DFT results

compound; space group; functional; formation energy [eV per atom]
BeAu2SiTe4; I-4; DFT (PBEsol); -0.06